Simulation summary

Formula  Symmetry  Theory  Atomic volume [Å3/atom]
TaP  P-6m2  PET-OMat-S (machine-learned potential)  15.9